Calculated properties

MnCoZn4 (space group P4/mmm), -3% strain along the [100] axis, no transverse cell relaxation by vdW-DF2 -> magnetic moment per atom 0.40 μB per atom
ErInCu4 (space group F-43m) by LDA+U -> magnetic moment per atom 0.50 μB per atom
Ni4Cu3 (space group R3) by vdW-DF-cx -> magnetic moment per atom 0.19 μB per atom
MnCoPtAl (space group F-43m) by r2SCAN+rVV10 -> magnetic moment per atom 1.25 μB per atom
MnCuGa (space group P63/mmc), (11-20)-plane biaxial strain: +0.8% by PBEsol -> magnetic moment per atom 0.95 μB per atom
Co9CuPd2 (space group Immm) by HSE12s (remark: doubtful: the cell isn't fully relaxed) -> magnetic moment per atom 1.78 μB per atom
VMnIrNi (space group Pmmm) by optB86b-vdW (remark: doubtful) -> magnetic moment per atom 0.43 μB per atom
L12 Mn3Ge, (001)-plane biaxial strain: -1% by HSEsol -> magnetic moment per atom 3.14 μB per atom [lab value: unstrained Mn3Ge (D0_22, I4/mmm): saturation moment per atom 0.23 μB (298 K, composition Mn3.4Ge)]
MnPb2 (space group I4/mcm) by N12 (remark: not the ground state) -> magnetic moment per atom 0.92 μB per atom
Nd2Ni2Ga (space group Immm) by MVS -> magnetic moment per atom 1.26 μB per atom
CuMnAs (space group P4/nmm), (001)-plane biaxial strain: -3% by WC (remark: not the ground state) -> magnetic moment per atom 0.78 μB per atom
CrCdAlF6 (space group P312) by r2SCAN+SOC -> magnetic moment per atom 0.33 μB per atom
MnCo2InGa2 (space group I4/mmm) by r2SCAN (remark: doubtful) -> magnetic moment per atom 0.34 μB per atom
VSCl (space group C2/m) by rVV10+SOC -> magnetic moment per atom 0.15 μB per atom
IrNi5 (space group Cmmm), -2.25% biaxial (010) strain at constant perpendicular cell length by BEEF-vdW -> magnetic moment per atom 0.58 μB per atom
TiCo2Pt (space group P4/mmm), -2.25% biaxial (001) strain at constant perpendicular cell length by r2SCAN+rVV10 (remark: doubtful) -> magnetic moment per atom 0.46 μB per atom